First-principles data

Calculations on the reaction CH3Cl* → CH3* + Cl* on Al-terminated Al3Ta(110) with r²SCAN+rVV10//rev-vdW-DF2 (remark: the same calculation in rev-vdW-DF2 missed its lab check) yield an activation barrier from the adsorbed reactant of 0.64 eV and an energy of the transition state relative to the gas-phase reactant of 0.27 eV.